Calculated properties

1. C<sub>12</sub>H<sub>7</sub>N<sub>2</sub>O<sub>7</sub>Pr in Cc: r2SCAN+rVV10 mean Bader basin volume V<sub>Bader</sub> of Pr 17.2 Å³, mean Bader basin volume V<sub>Bader</sub> of C 8.4 Å³, mean Bader basin volume V<sub>Bader</sub> of O 16.4 Å³, mean Bader basin volume V<sub>Bader</sub> of N 12.1 Å³, mean Bader basin volume V<sub>Bader</sub> of H 4.2 Å³
2. bismuth niobium sulfide Bi<sub>2</sub>Nb<sub>3</sub>S<sub>6</sub> in P6<sub>3</sub>/mcm: r2SCAN mean Bader basin volume V<sub>Bader</sub> of Bi 36.5 Å³, mean Bader basin volume V<sub>Bader</sub> of Nb 12.9 Å³, mean Bader basin volume V<sub>Bader</sub> of S 23.2 Å³
3. zirconium palladium antimonide Zr<sub>5</sub>PdSb<sub>3</sub> in P6<sub>3</sub>/mcm: r2SCAN mean Bader basin volume V<sub>Bader</sub> of Zr 16.2 Å³, mean Bader basin volume V<sub>Bader</sub> of Pd 21.6 Å³, mean Bader basin volume V<sub>Bader</sub> of Sb 29.3 Å³
4. Sr-Ca compound Sr<sub>11</sub>Ca<sub>3</sub> in Immm: r2SCAN mean Bader basin volume V<sub>Bader</sub> of Sr 50.8 Å³, mean Bader basin volume V<sub>Bader</sub> of Ca 68.2 Å³